LaYO3 in R3c by r2SCAN, harmonic => r2SCAN-calculated lowest optical vibrational frequency at Γ (minus sign for imaginary modes) 120 cm⁻¹, r2SCAN maximum zone-center phonon frequency without the nonanalytic correction 597 cm⁻¹, ω_min at cell-doubling q-points (r2SCAN, negative if imaginary) 69 cm⁻¹, max. imag. phonon freq. (r2SCAN, listed as negative, 0 if none) 0 cm⁻¹, maximum phonon energy ħω_max (r²SCAN) 597 cm⁻¹, r2SCAN phonon frequency averaged over all modes 279 cm⁻¹